First-principles data

r²SCAN+rVV10 gives the reaction SiH2(NEt2)2 → SiH(NEt2)2* + H* (SiH2(NEt2)2 = bis(diethylamino)silane) on bare W(110) slab (1.13 nm² supercell) (remark: not checked against measurements) a reaction energy (from the separated reactants to the adsorbed products) of -4.32 eV.
r²SCAN+rVV10//rev-vdW-DF2 gives the reaction between adsorbed CpTiCl3 and adsorbed AlH(CH3)2 to form adsorbed CpTiCl2 and AlH(CH3)2Cl on γ-TiAl(110) with Al termination (remark: this method puts whole depositions too far uphill; the energy of spin polarization is rev-vdW-DF2's; a bond is so stretched that an adsorbate may be little more than its pieces; the slab's lower magnetic state isn't used) a reaction energy (each species adsorbed separately) of -1.14 eV.
rev-vdW-DF2//r²SCAN+rVV10 gives the reaction [C4H9S]* + HfCl4 → Cl* + [C4H9S]HfCl3 at a full inhibitor layer of butanethiol (bound by BuSH + OH* → C4H9S* + H2O; 2.7 per nm²) on non-crystalline TiO2 with 4.1 surface OH groups per square nanometer (1.46 nm² supercell) (remark: not checked against measurements; one patch of a glass that a learned potential made) a reaction energy (from the separated reactants to the separated products) of 0.48 eV.
r²SCAN on r²SCAN+rVV10 geometries predicts that the reaction Si-CH3 + H2O → Si-OH + CH4 of one molecule with one Si-CH3 bond in Si22C22O33H66 model of organosilicate glass (SiCOH) with a methyl-to-silicon ratio of 1 (attack on Si bonded to 3 O and 1 C, cleaving one typical 1.84 Å bond to C that carries 3 H and 1 Si, at 109°, 111° and 113° to that bond) (remark: the same calculation in r2SCAN+rVV10 missed its lab check on reaction energies; the glass is a bond-switching model) has a reaction energy (from the free gas and the empty glass, with the by-product removed to the gas, negative if favourable) of -1.28 eV.
r²SCAN+rVV10//rev-vdW-DF2 gives CH3CCH2* → CH2CCH2* + H* on the Al-terminated RuAl(100) surface (remark: not checked against measurements) a reaction energy (each species adsorbed separately) of 0.31 eV.
ωB97M-V//r²SCAN+rVV10 predicts that the reaction O-[C4H12NSi]* + Mo(NtBu)2(NMe2)2 → O-Mo(NtBu)2(NMe2)* + [C4H12NSi]NMe2 (Mo(NtBu)2(NMe2)2 = bis(tert-butylimido)bis(dimethylamido)molybdenum) at a full inhibitor layer of bis(dimethylamino)dimethylsilane (bound by SiMe2(NMe2)2 + H* → SiC4H12N* + C2H7N; 1.8 per nm²) on amorphous Al2O3 with 7.2 OH per nm² (1.11 nm² cell) (remark: not checked against measurements; one patch of a glass that a learned potential made; the slab has a lower form) has a reaction energy (from the separated reactants to the adsorbed products) of 2.40 eV.
HSE06-D3(BJ)//r²SCAN+rVV10 predicts that the reaction MoO2Cl2 → MoO2Cl* + Cl* (dissociative adsorption) on bare a-HfO2 (1.19 nm² supercell) (remark: not checked against measurements; one patch of a glass that a learned potential made) has a reaction energy (from the separated reactants to the product) of -2.95 eV and a reaction energy (from the separated reactants to the product, at the best site found) of -3.90 eV.
r²SCAN+rVV10 predicts that the reaction BuSH → C4H9S* + H* (by C-H scission; BuSH = butanethiol) on bare NiSi(010) surface, indexed in Pnma with b as the shortest axis (1.13 nm² supercell) (remark: not checked against measurements; the slab has a lower form) has a reaction energy (from the separated reactants to the adsorbed products) of -0.40 eV.
RPBE//rev-vdW-DF2 predicts that the bond scission of adsorbed BHCl2 that gives BHCl* and Cl* on iridium (111) (remark: not checked against measurements) has a reaction energy (each species adsorbed separately) of -0.33 eV.
PBE0-D3(BJ) on r²SCAN+rVV10 geometries predicts that the reaction Si-Si + HF → Si-F + H-Si of one molecule with one Si-Si bond in hydrogenated amorphous silicon-carbon alloy (a-SiC:H) with 42 at.% H (model composition Si40C44H60) (mean of representative bonds, n = 3) (remark: the same calculation in r2SCAN+rVV10 missed its lab check on reaction energies; the glass is a bond-switching model; many such bonds gave no path; at some sites the attacked bond doesn't fully break) has a reaction energy (from the free gas and the empty glass, negative if favourable) of -0.01 eV.
rev-vdW-DF2 predicts that the bond scission of adsorbed CCHCHCHCCHO that gives CCCHCHCCHO* and H* on molybdenum (111) (remark: not checked against measurements) has a reaction energy (each species adsorbed separately) of -0.70 eV.
optB88-vdW//rev-vdW-DF2 predicts that the reaction Al(N(CH3)2)2(acac)* → Al(N(CH3)2)(acac)* + N(CH3)2* on Al/Ir-terminated IrAl(110) (acac: acetylacetonate) (remark: this method puts whole depositions too far uphill) has a reaction energy (each species adsorbed separately) of -0.44 eV.
HSE06-D3(BJ)//r²SCAN+rVV10 predicts that the reaction 2 P (top layer) → P2(g) + a dimer vacancy (desorption of a group V dimer) at the two atoms of one dimer (bare P and bare P) on clean Si(001) 2×1 (2.36 nm² surface cell) (remark: not checked against measurements; its electronic state is in doubt) has a reaction energy (to the separated products) of 5.57 eV.
rev-vdW-DF2//r²SCAN+rVV10 gives the reaction Cl* + Si2H6 → SiH3* + SiH3Cl on Si0.5Ge0.5(100)-(2×1), with one Cl on each dimer atom (1.22 nm² cell) (remark: not checked against measurements; one random arrangement of the alloy) a reaction energy (from the separated reactants to the adsorbed products) of -0.58 eV, a reaction energy (from the separated reactants to the separated products) of -0.64 eV and a desorption energy of the gaseous product of -0.06 eV.
r²SCAN+rVV10//rev-vdW-DF2 predicts that the reaction PH* → H* + P* on Si-terminated hexagonal MoSi2(10-11) (remark: not checked against measurements) has a reaction energy (each species adsorbed separately) of -0.86 eV.
RPBE//r²SCAN+rVV10 predicts that the reaction SiH2(g) → SiH2* (addition to dangling bonds; the Si atom bridges the two sites) at the two atoms of one dimer (bare Si and bare Si) on otherwise Cl-covered Si(001)-2×1 (2.36 nm² cell) (remark: not checked against measurements; a structure isn't fully relaxed) has a reaction energy (from the separated reactants to the product) of -3.11 eV.
r²SCAN+rVV10//rev-vdW-DF2 predicts that the bond scission of adsorbed RhH(CO)2 that gives Rh(CO)2* and H* on rhodium (111) (remark: this method puts whole depositions too far uphill; the slab's lower magnetic state isn't used) has a reaction energy (each species adsorbed separately) of -0.15 eV.
r²SCAN+rVV10 predicts that the reaction BuSH → SBu* + H* (by S-H scission; BuSH = butanethiol) on bare Ta(110) slab (1.23 nm² supercell) (remark: not checked against measurements) has a reaction energy (from the separated reactants to the adsorbed products, with the surface annealed) of -4.82 eV.
optB88-vdW//rev-vdW-DF2 gives cyclo[C(C(C)(CH3))CHCHC(C)CHCH]* + O* → cyclo[C(C(C)(CH3))CHCC(C)CHCH]* + OH* on Ru(10-11) (remark: not checked against measurements) a reaction energy (each species adsorbed separately) of 0.67 eV.
RPBE//rev-vdW-DF2 predicts that the reaction MoO2Br* → MoO2* + Br* on Mo/N-terminated β-Mo2N(001) (remark: this method puts whole depositions too far uphill) has a reaction energy (each species adsorbed separately) of -0.41 eV.
RPBE//rev-vdW-DF2 predicts that the reaction N2* → 2 N* on Ru/Si-terminated CsCl-type RuSi(110) (remark: not checked against measurements) has a reaction energy (each species adsorbed separately) of 1.00 eV.
rev-vdW-DF2 gives dissociation of adsorbed SiCH3 into adsorbed CH3 and an adsorbed Si atom on Si-terminated Mo3Si(110) (remark: not checked against measurements) a reaction energy (each species adsorbed separately) of 0.12 eV.
rev-vdW-DF2 gives the surface reaction CH3CH(CH2)CH3_ads → CH3C(CH2)CH3_ads + H_ads on CoAl(110), Al/Co termination (remark: not checked against measurements) a reaction energy (each species adsorbed separately) of -0.64 eV.
r²SCAN+rVV10//rev-vdW-DF2 gives SiCl3OCH(CH3)2_ad → SiCl2OCH(CH3)2_ad + Cl_ad on TiSi2(021) (C49 phase, Si termination, axes b > c > a) (remark: not checked against measurements) a reaction energy (each species adsorbed separately) of -1.26 eV.
optB88-vdW//rev-vdW-DF2 predicts that the reaction AlCpCl* → Al(Cp)* + Cl* on Al-terminated Al3Ti(110) (remark: this method puts whole depositions too far uphill) has a reaction energy (each species adsorbed separately) of 0.29 eV.
rev-vdW-DF2 on r²SCAN+rVV10 geometries predicts that the reaction Si-O + H2O → Si-OH + H-O of one molecule with one Si-O bond in a-SiOCN (11 at.% H, Si40O40N18C10H14 supercell) (attack on Si bonded to 3 O and 1 N, cleaving one typical 1.62 Å bond to O that bridges 2 Si at 120°) (remark: the same calculation in r2SCAN+rVV10 missed its lab check on reaction energies; the glass is a bond-switching model; the attacked bond doesn't fully break) has a reaction energy (from the free gas and the empty glass, negative if favourable) of 1.01 eV.
rev-vdW-DF2 gives the reaction Sc(CH3)Cp2* → ScCp2* + CH3* on Al/Sc-terminated Al3Sc(111) (remark: this method puts whole depositions too far uphill) a reaction energy (each species adsorbed separately) of -0.20 eV.
optB88-vdW//r²SCAN+rVV10 predicts that the reaction N-H* + SiH3(NSi2H6) → N-SiH3* + disilazane on amorphous Si3N4 surface with 4.3 NH2 nm⁻² and 4.3 NH nm⁻² (1.16 nm² supercell) (remark: not checked against measurements; its edge-sharing tetrahedra may be unusually reactive; one patch of a glass that a learned potential made; the slab has a lower form) has a reaction energy (from the separated reactants to the adsorbed products) of -0.88 eV, a reaction energy (from the separated reactants to the separated products) of -0.28 eV and a desorption energy of the gaseous product of 0.60 eV.
rev-vdW-DF2 predicts that the reaction SiCH3* → CH3* + Si* on Si-terminated IrSi(011) (axes b < a < c) (remark: not checked against measurements) has a reaction energy (each species adsorbed separately) of -0.09 eV.
rev-vdW-DF2//r²SCAN+rVV10 predicts that the reaction [C5H7O2]* + Ru(tmm)(CO)3 → [C5H7O2]Ru(tmm)(CO)2* + CO (Ru(tmm)(CO)3 = tricarbonyl(trimethylenemethane)ruthenium) at a full inhibitor layer of acetylacetone (enol) (bound by Hacac → C5H7O2* + ½ H2; 2.7 per nm²) on bare Co(0001) slab (1.47 nm² supercell) (remark: not checked against measurements; the separated products may be too high) has a reaction energy (from the separated reactants to the separated products) of 1.45 eV.
r²SCAN+rVV10 predicts that the reaction NH2* → NH* + H* (decomposition of an adsorbed fragment; the group's H moves to a surface Si atom that is two bonds from its site) at two neighbouring top atoms (Si-NH2 and bare Si) on otherwise H-covered 4H-SiC(0001) (0.98 nm² surface cell) (remark: not checked against measurements) has a reaction energy of 1.04 eV.
rev-vdW-DF2 predicts that the reaction CH3C(CH3)NC(CH3)(O)O* → CH3C(CH3)NC(CH3)O* + O* on Cu(111) (remark: not checked against measurements) has a reaction energy (each species adsorbed separately) of -0.07 eV.